[DFT (PBEsol)] cubic antiperovskite AuCa3N, +2.4% uniaxial deformation along [001], cell otherwise fixed (remark: without LO-TO splitting): maximum zone-center phonon frequency (no LO-TO splitting) = 331 cm^-1
[PET-OMAD-S (machine-learned potential)] InBiS2 [R3m] (remark: without LO-TO splitting): maximum zone-center phonon frequency (no LO-TO splitting) = 229 cm^-1
[PET-MAD-S 1.6 (machine-learned potential)] Ga2ScLa [P4/mmm], +1% uniaxial deformation along [001], cell otherwise fixed (remark: without LO-TO splitting): maximum zone-center phonon frequency (no LO-TO splitting) = 185 cm^-1
[DFT-LDA] AgHg3 [Cmmm] (remark: doubtful: it relaxed to a cell whose proportions differ from the given one's by over 8%; without LO-TO splitting): maximum zone-center phonon frequency (no LO-TO splitting) = 176 cm^-1
[HSE06 hybrid DFT] In3Al3Sb2As4 [P3m1], at 2 GPa (remark: without LO-TO splitting): maximum zone-center phonon frequency (no LO-TO splitting) = 384 cm^-1
[r2SCAN meta-GGA] CuGa2AsS2 [I-4m2], -1% uniaxial strain along [100] (remark: without LO-TO splitting): maximum zone-center phonon frequency (no LO-TO splitting) = 352 cm^-1
[PET-MAD-S 1.6 (machine-learned potential)] IrCo3Nb4 [I4/mmm] (remark: without LO-TO splitting): maximum zone-center phonon frequency (no LO-TO splitting) = 280 cm^-1
[PET-OMat-S (machine-learned potential)] InNi6W [P4/mmm] (remark: without LO-TO splitting): maximum zone-center phonon frequency (no LO-TO splitting) = 261 cm^-1
[PET-OMAD-S+D3(BJ) (machine-learned potential)] Ca4Se2BrCl3 [Cm] (remark: without LO-TO splitting): maximum zone-center phonon frequency (no LO-TO splitting) = 275 cm^-1
[PET-MAD-S 1.6 (machine-learned potential)] magnesium sesquicarbide [C2/m], +3% (100) biaxial strain, out-of-plane dimension fixed (remark: without LO-TO splitting): maximum zone-center phonon frequency (no LO-TO splitting) = 1698 cm^-1
[EAM (force field)] MoW3 [Immm], +2% biaxial strain in the (010) plane, other dimensions held (remark: without LO-TO splitting): maximum zone-center phonon frequency (no LO-TO splitting) = 236 cm^-1
[GFN1-xTB (tight binding)] AlB3N4 [P-4m2] (remark: without LO-TO splitting): maximum zone-center phonon frequency (no LO-TO splitting) = 1035 cm^-1
[r2SCAN meta-GGA] AlFeO3 [Amm2] (remark: not the ground state; doubtful; without LO-TO splitting): maximum zone-center phonon frequency (no LO-TO splitting) = 738 cm^-1
[DFT (PBEsol)] InGa3AlN5 [R3m], +1.6% biaxial strain in the (0001) plane, other dimensions held (remark: without LO-TO splitting): maximum zone-center phonon frequency (no LO-TO splitting) = 741 cm^-1
[PET-OMat-S (machine-learned potential)] Pd2TiSc [P4/mmm] (remark: without LO-TO splitting): maximum zone-center phonon frequency (no LO-TO splitting) = 238 cm^-1
[HSEsol] alpha-hafnium, (10-10) biaxial strain, ε = -0.5% (remark: without LO-TO splitting): maximum zone-center phonon frequency (no LO-TO splitting) = 97 cm^-1